Calculated properties

CaPtAl2 (Cmcm) by r2SCAN => volumetric mass density 6.01 g cm⁻³, energy relative to competing phases -24 meV/atom, cohesive energy (E_coh) 4.67 eV atom⁻¹, density of states at the Fermi energy 0.38 per eV per atom
Cu2Si9P5 (Pmm2) by r2SCAN => volumetric mass density 2.97 g cm⁻³, cohesive energy (E_coh) 4.31 eV atom⁻¹, density of states at the Fermi energy 0.19 per eV per atom
Ba(ClO2)2 (barium chlorite) (Imm2) by G0W0 from r2SCAN => minimum direct band gap Eg (G0W0 on r2SCAN) 5.12 eV, offset of the smallest direct gap above the band gap in G0W0 starting from r2SCAN 0.00 eV
K3CuO (Pm-3m) by r2SCAN => effective mass of electrons 0.41 m₀
K2NiCl6 (Fm-3m) by r2SCAN+rVV10 => calculated bandgap 0.6 eV
K3Cu3P2 (R-3m) by r2SCAN+rVV10 (remark: without LO-TO splitting) => highest-frequency Γ mode without LO–TO splitting 376 cm⁻¹
CdGaSbS (R3m) by r2SCAN+rVV10 => min. optical phonon freq. (Γ point) 44 cm⁻¹, highest Γ-point phonon frequency including LO–TO splitting 344 cm⁻¹
Y2SiO4(CN2) (P-1) by r2SCAN+rVV10 => formation energy from the elements -2.7 eV atom⁻¹